First-principles data

We ran r2SCAN ΔSCF on r2SCAN+rVV10 geometries on an I atom (bonded to 2 Ta of the surface) of reacted HI (split into I (on Ta) and H (on Ta)) on bare cubic TaN(100), distorted (coverage 0.65 per nm²) (remark: not checked against measurements; the thin slab distorts; the surface is metastable, as it has a lower form; the slab is probably too thin, so it may be 0.4 eV off; other products may be lower) and found that its BE(I 3d5/2) + Φ(adsorbate-free surface) − BE(I 3d5/2, I bonded to H in HI gas) is -4.47 eV, its I 3d5/2 BE shift, initial-state part (adsorbate-free surface WF added, reference: I bonded to H in gas-phase HI) is -1.30 eV and its electronic relaxation part of the work-function-corrected iodine 3d5/2 XPS shift vs. I attached to H in HI vapour (Φ of the adsorbate-free surface added) is -3.17 eV.

We ran ωB97M-V//ωB97X-D3(BJ) on the gas-phase oxygen transfer Ir(hfac)(CO) + N2O → IrO(hfac)(CO) + N2 (hfac: hexafluoroacetylacetonate) (remark: this method missed its lab check on activation energies; strong spin-orbit coupling is left out; a far lower saddle may exist) and found that its enthalpy barrier at 298 K with respect to the free reactants on the singlet potential energy surface is -5.6 kJ/mol.

When the aqueous cleavage of the Zr-N bond of Zr(OH)3-NHZr(OH)3 (a cluster model of the oxidised surface of a nitride of Zr) by water (3 further explicit waters, in pure water, hydrolysis) is calculated with LC-ωPBE-D3(BJ)/SMD//B3LYP-D4 (remark: this method missed its lab check; the change with temperature is unreliable; rough, as its top isn't a saddle; the metal has fewer neighbors than in many solids, so may react far more easily than its film; the metal may hold too few waters; ωB97M-V's barriers on metals are below measured ones; forms with a further bridge, which can be much lower, were left out), the log10 of the reaction rate per bond in 1/s from the Eyring equation for pure water at 80 °C is 4.4 and the log10 of the reaction rate per bond in 1/s from the Eyring equation for pure water at 160 °C is 5.8.

When AuNi2Sn4 (No. 166) is calculated with PBEsol (remark: not checked against measurements), the AFS (sum of spin-up and spin-down) is 24.9 Å⁻², the vF (Fermi-surface average) is 8.40 ×10⁵ m/s and the density of states at the Fermi level is 0.403 states/(eV atom).